Task: estimate the r²SCAN result for Y2Ni2In [Cmmm, #65].
Answer: absorption of a small sphere in water (400 to 700 nm) 19 μm²/μm³ and absorption of a small sphere in water (700 to 1350 nm) 6.1 μm²/μm³

Q: What does r²SCAN give for Pd2TiIn [P63/mmc, #194]?
A: The absorption of a small sphere in water (400 to 700 nm) is 14 μm²/μm³ and the absorption of a small sphere in water (700 to 1350 nm) is 4.5 μm²/μm³.

Task: estimate the r²SCAN result for Ti2Ni2In [P42/mnm, #136].
Answer: absorption of a small sphere in water (400 to 700 nm) 13 μm²/μm³ and absorption of a small sphere in water (700 to 1350 nm) 3.9 μm²/μm³

Task: estimate the r²SCAN result for CoIr3 [P-6m2, #187].
Answer: absorption of a small sphere in water (400 to 700 nm) 8.6 μm²/μm³ and absorption of a small sphere in water (700 to 1350 nm) 2.4 μm²/μm³

Task: estimate the r²SCAN result for L12 YbPd3.
Answer: absorption of a small sphere in water (400 to 700 nm) 12 μm²/μm³ and absorption of a small sphere in water (700 to 1350 nm) 7.8 μm²/μm³

Task: estimate the r²SCAN result for CaLa6In5 [Immm, #71].
Answer: absorption of a small sphere in water (400 to 700 nm) 18 μm²/μm³ and absorption of a small sphere in water (700 to 1350 nm) 4.7 μm²/μm³

Task: estimate the r²SCAN result for Rh3Zn4 [R-3, #148].
Answer: absorption of a small sphere in water (400 to 700 nm) 18 μm²/μm³ and absorption of a small sphere in water (700 to 1350 nm) 6.1 μm²/μm³

Q: What does r²SCAN give for NiCuAl2 [Fm-3m, #225]?
A: The absorption of a small sphere in water (400 to 700 nm) is 12 μm²/μm³ and the absorption of a small sphere in water (700 to 1350 nm) is 8.4 μm²/μm³.

Q: What does r²SCAN give for HfZrRhIr [F-43m, #216]?
A: The absorption of a small sphere in water (400 to 700 nm) is 19 μm²/μm³ and the absorption of a small sphere in water (700 to 1350 nm) is 5.2 μm²/μm³.

Task: estimate the r²SCAN result for ordered Hf0.5Zr0.5P [P-3m1, #164].
Answer: absorption of a small sphere in water (400 to 700 nm) 18 μm²/μm³ and absorption of a small sphere in water (700 to 1350 nm) 5.2 μm²/μm³

Task: estimate the r²SCAN result for La2Pd3PtZn4 [P-4m2, #115].
Answer: absorption of a small sphere in water (400 to 700 nm) 23 μm²/μm³ and absorption of a small sphere in water (700 to 1350 nm) 5.0 μm²/μm³

Q: What does r²SCAN give for Ca2Rh3PdGa4 [P-4m2, #115]?
A: The absorption of a small sphere in water (400 to 700 nm) is 22 μm²/μm³ and the absorption of a small sphere in water (700 to 1350 nm) is 4.4 μm²/μm³.